Calculated properties

* Si: the Si(001) surface with 3 Cl added and 2 Si removed, structure 819b9d: PBEsol energy from the start -0.28 eV
* HfO2: monoclinic HfO2 with 2 F and 1 N added, and 2 O removed, in charge state −1, structure 3e4e06: PBEsol energy from the start -1.05 eV